At the transition-state theory on rev-vdW-DF2//r2SCAN+rVV10 level, the etch step (*O)3SiCl + HF(g) + H2O(g) → (*O)3SiF + HCl(g) + H2O(g) (HF replacing Cl, with H2O as the proton's relay) on low-cristobalite SiO2(101) carrying 4.9 single silanol (≡Si–OH) sites per nm² (A_cell = 1.63 nm²) (remark: r2SCAN+rVV10 missed its lab check on barriers) shows a log10 of the rate constant in s⁻¹ for passage from the adsorbed state through the TS at 25 °C of -6.8, a log10 of the rate constant in s⁻¹ for passage from the adsorbed state through the TS at 250 °C of 1.3 and a log10 of the rate constant in s⁻¹ for passage from the adsorbed state through the TS at 600 °C of 5.6.